Calculated properties

Calculations on layered hexagonal (held flat) GaN with Sc on 50% of the cation sites (clamped to the wurtzite phase's (0001) plane at 0% biaxial strain, one quasi-random Ga24Sc24N48 cell) with LDA (remark: the same calculation in HSE06 missed its lab check) yield a calculated band gap Eg (counting any defect levels) of 1.29 eV. Calculations on a Ga-for-Si substitution in low quartz (silicon(IV) oxide) (total magnetic moment 1 μB for q = 0 and 0 μB for q = -1) with HISS (remark: the carrier changes its orbital on the way; from an extrapolated curve; such barriers missed their lab check, and real ones can be far lower) yield a classical hole-capture energy barrier from the crossing of the configuration-coordinate curves, initial charge -1 of 0.05 eV. With r²SCAN-D4//ωB97X-D3(BJ), we obtain for the electron-induced heterolytic cleavage IrF5 → IrF4⁺ + F⁻ in the gas phase (remark: not checked against measurements; a ground state's spin is unsure) a thermochemical onset at 0 K of 10.50 eV. Calculations on an Au-for-Hf substitution in monoclinic hafnium(IV) oxide (charge-state-specific ground-state geometry) with r2SCAN (remark: not checked against measurements) yield a relaxation volume in charge state +1 with the Fermi level at the valence band maximum of 0.8 Å3, a trace of the relaxation volume tensor for q = +1, EF at the CBM of 1.7 Å3, a strain derivative of the defect formation energy, dE_f/dε, for biaxial tension in the (001) plane, q = +1, EF at the VBM of 80 meV/% and a linear coefficient of E_f(ε) for uniaxial stress in the [100] direction, ε > 0 in tension, charge state +1, εF at the VBM of 16 meV/%.